First-principles data

Calculations on K₃TlU₂Te₆ [No. 12] with HSE yield a computed smallest direct gap of 1.14 eV. Calculations on Ce₄N₂Se₃ [No. 15] with HSE yield a computed smallest direct gap of 1.64 eV. Calculations on Ba2NbN3 [C2/c] with HSE yield a computed smallest direct gap of 2.95 eV and a computed band gap in the presence of spin-orbit coupling of 2.93 eV. With HSE, we obtain for Ga₂GeO₄F₂ [No. 62] a computed smallest direct gap of 5.08 eV and a computed band gap in the presence of spin-orbit coupling of 5.08 eV.